First-principles data

crystal & case & method & remark & E$_{seg}$ at the most stable segregation site, relative to an interstitial site in bulk Si (negative if bound) [eV] \\
\hline
interstitial Cu at the Σ19 (331)[1-10] symmetric tilt grain boundary in diamond-cubic Si & charge state q = +1, one solute per 0.97 nm² of boundary & DD-PBE0 & not checked against measurements; no finite-size charge correction & -0.24 \\